Computed values

| Formula | Space group | System | Method | Remark | Result |
|---|---|---|---|---|---|
| Mg2PbMnO6 | R3 | In substituting for Mg (site 1 of 2), 1 in 8 | PBEsol | doubtful | total magnetic moment per cell 11.07 μB |
| BaZrAs2O8 | P-3 | Sn_As, 1 out of 6 | r2SCAN | - | total magnetic moment per cell 1 μB; largest local magnetic moment (spin contribution) 0.752 μB |
| CdIn2GeO6 | R3 | Va_Cd^0, 40-atom host supercell | SOGGA | - | total magnetic moment per cell 2 μB; largest local magnetic moment (spin contribution) 0.262 μB |
| rhombohedral perovskite KNbO3 | - | Zn_Nb, 1 out of 7 | r2SCAN+D3(BJ)-ATM | - | total magnetic moment per cell 3 μB; largest local magnetic moment (spin contribution) 0.206 μB |
| PdSiS2Se | C2/m | P_Se, 1 out of 6 | SOGGA | - | total magnetic moment per cell 0.999 μB; largest local magnetic moment (spin contribution) 0.231 μB |
| Li2SiO3 | Cmc21 | Al substituting for Si, 1 in 6 | PBEsol | - | total magnetic moment per cell 1 μB; largest local magnetic moment (spin contribution) 0.227 μB |
| potassium strontium bromide (KSrBr3) | Cmcm | Se_Br (next to 2 K and 2 Sr), 1 out of 18 | revTPSS | - | total magnetic moment per cell 1 μB; largest local magnetic moment (spin contribution) 0.508 μB |
| ordered Sc0.25Al0.75N | P3m1 | Si_Al (site 4 of 6), 1 out of 18 | PBEsol | - | total magnetic moment per cell 0.994 μB; largest local magnetic moment (spin contribution) 0.104 μB |
| manganese gallium aluminum oxide (MnGaAlO4) | Cmcm | Al_Ga^0, 28-atom host supercell | LDA | not the ground state | total magnetic moment per cell 20 μB; largest local magnetic moment (spin contribution) 4.459 μB |
| Rb-K-Au-Bi compound Rb2KAu3Bi2 | R-3m | Te_Bi, 1 out of 8 | AM05 | doubtful | total magnetic moment per cell 0.000 μB; largest local magnetic moment (spin contribution) 0.000 μB |
| barium uranium silver sulfide (Ba3UAgS6) | R-3c | Pa_U, 1 out of 4 | HSE06 | - | total magnetic moment per cell 3 μB; largest local magnetic moment (spin contribution) 1.115 μB |
| cesium calcium manganese chloride (CsCaMnCl6) | C2 | O_Cl (site 1 of 3), 1 out of 18 | PBEsol+SOC | - | total magnetic moment per cell 11 μB; largest local magnetic moment (spin contribution) 3.667 μB; maximum absolute local orbital moment 0.016 μB |
| Ag3PSe4 | Pmn21 | Fe_Ag (site 2 of 2), 1 out of 12 | r2SCAN+rVV10 | - | total magnetic moment per cell 3 μB; largest local magnetic moment (spin contribution) 2.948 μB |
| indium aluminum arsenide (InAl2As3) | Cmc21 | Va_Al^0, 36-atom host supercell | r2SCAN | doubtful: the moment doesn't fit the electron count, so bands are partly filled on this k-mesh | total magnetic moment per cell 1.222 μB; largest local magnetic moment (spin contribution) 0.340 μB |
| lithium magnesium nitride (LiMgN) | F-43m | Pb_Li, 1 out of 16 | MS2 | doubtful: the moment doesn't fit the electron count, so bands are partly filled on this k-mesh | total magnetic moment per cell 0.778 μB; largest local magnetic moment (spin contribution) 0.067 μB |
| lead selenide (PbSe2) | I4/mcm | vanadium replacing Pb, with 12.5% vanadium | TM | doubtful: the moment doesn't fit the electron count, so bands are partly filled on this k-mesh | total magnetic moment per cell 2.844 μB; largest local magnetic moment (spin contribution) 2.205 μB |
| Sr2Bi2O2S3 | C2/m | Sb_S (10-fold site), 1 out of 9 | r2SCAN+D3(BJ) | - | total magnetic moment per cell 1 μB; largest local magnetic moment (spin contribution) 0.482 μB |
| CsCeCdSe3 | Cmcm | Ba substituting for Cs, 1 in 6 | PBEsol+SOC | doubtful: the moment doesn't fit the electron count, so bands are partly filled on this k-mesh | total magnetic moment per cell 6.439 μB; largest local magnetic moment (spin contribution) 0.984 μB; maximum absolute local orbital moment 0.783 μB |
| Ti2SnPtS8 | P3m1 | neutral Sn-on-S antisite (site 5 of 8), 36-atom cell | LDA | - | total magnetic moment per cell 0.001 μB; largest local magnetic moment (spin contribution) 0.001 μB |
| Ca4LuB3O10 | Cm | Ge_B (site 2 of 2), 1 out of 6 | PBEsol | - | total magnetic moment per cell 1 μB; largest local magnetic moment (spin contribution) 0.122 μB |
| BN | P-6m2 | Au_B (site 1 of 2), with 12.5% gold | HSE06 | doubtful | total magnetic moment per cell 0.222 μB; largest local magnetic moment (spin contribution) 0.045 μB |
| SeS2 | P1 | Sb_Se (site 1 of 2), 1 out of 12 | rVV10 | - | total magnetic moment per cell 1 μB; largest local magnetic moment (spin contribution) 0.269 μB |
| IrAsTe | Pmn21 | Ir_Te^0, 24-atom host supercell | rSCAN | doubtful: the moment doesn't fit the electron count, so bands are partly filled on this k-mesh | total magnetic moment per cell 0.857 μB; largest local magnetic moment (spin contribution) 0.405 μB |
| Bi2Ge3O9 | P63/m | Ag_Bi, 1 out of 4 | PBEsol | - | total magnetic moment per cell 2 μB; largest local magnetic moment (spin contribution) 0.622 μB |
| PNO | P32 | Si_P, 1 out of 18 | PBEsol | - | total magnetic moment per cell 1 μB; largest local magnetic moment (spin contribution) 0.217 μB |
| barium gallium oxide (BaGa4O7) | C2/c | N_O (site 3 of 4), 1 out of 14 | PBEsol | - | total magnetic moment per cell 1 μB; largest local magnetic moment (spin contribution) 0.654 μB |
| MnCN2 | R-3m | P_N, 1 out of 16 | PBEsol | - | total magnetic moment per cell 0.000 μB; largest local magnetic moment (spin contribution) 4.135 μB |
| zinc-blende GaN | F-43m | neutral N interstitial, 32-atom cell | r2SCAN+D4 | - | total magnetic moment per cell 1 μB; largest local magnetic moment (spin contribution) 0.456 μB |
| Al4N3P | Cmc21 | O_N (site 1 of 2), 1 out of 18 | LDA | - | total magnetic moment per cell 1 μB; largest local magnetic moment (spin contribution) 0.207 μB |
| tin germanide (SnGe5) | P63mc | Va_Ge^0 (site 4 of 5), 48-atom host supercell | r2SCAN | doubtful | total magnetic moment per cell 0.222 μB; largest local magnetic moment (spin contribution) 0.091 μB |
| ordered ZrI2.5Cl0.5 | Amm2 | Te_I (site 2 of 3), with 20% tellurium | r2SCAN+rVV10 | doubtful | total magnetic moment per cell 0.500 μB; largest local magnetic moment (spin contribution) 0.141 μB |
| Mn-Ni compound MnNi7 | Fm-3m | Ti_Mn, 1 out of 4 | PBEsol | doubtful | total magnetic moment per cell 24.95 μB |